First-principles data

According to SCAN, FeTlO3 (R-3) (remark: not the ground state) has a density of states within about 0.4 eV of the Fermi level of 0.241 states/eV per atom, a spin polarisation near the Fermi level of -60.79 % and a largest spin moment on one atom of 2.211 μB. At the PBEsol level, Ga replacing Sb (GaSb) in La3Sb (No. 221) (1/8 substitution) shows a density of states within about 0.4 eV of the Fermi level of 1.149 states/eV per atom. At the HSE06 level, Nb3TaCo4Si4 (No. 25) shows a density of states within about 0.4 eV of the Fermi level of 0.289 states/eV per atom, a spin polarisation near the Fermi level of 5.79 % and a largest spin moment on one atom of 2.112 μB. At the HSE06 level, a sheet of AgBrCl shows a density of states within about 0.4 eV of the Fermi level of 0.705 states/eV per atom. According to PBEsol, Ga7AlN5As3 (No. 156) has a density of states within about 0.4 eV of the Fermi level of 0.096 states/eV per atom. At the HSE06 level, a neutral Ti-on-Sb antisite (next to 2 Pd and 8 Ti) in Ti10PdSb5 (C2) (32-atom cell) shows a density of states within about 0.4 eV of the Fermi level of 0.562 states/eV per atom. According to HSEsol, a substitutional Pb atom (PbIn) (8-fold site) in In (No. 176) (1/24 substitution) (remark: doubtful: the cells may differ in a second way, such as a distortion that only some of them made, so their differences needn't come from the stated change) has a density of states within about 0.4 eV of the Fermi level of 0.403 states/eV per atom. At the LDA level, As (No. 74) shows a density of states within about 0.4 eV of the Fermi level of 0.117 states/eV per atom.